Computed values

Si-terminated bare CoSi2(111) surface (outermost trilayer Si-Co-Si), surface Si atom (bonded to 3 Co and 3 Si, and to Co of the adsorbate; 0.1 Å above the adsorbate-free surface's top heavy atom) beside reacted Co2(CO)8 (split into 2 × C4CoO4 (on Co and Si)), coverage 0.91 per nm²
functional: r2SCAN+rVV10
remark: other products may be lower
d_min(Si–Co): 2.24 Å
max. Si-Co bond distance: 2.31 Å
length of the shortest silicon–silicon bond: 2.57 Å
longest Si–Si bond length: 2.62 Å
Si–Co(ads) bond length: 2.46 Å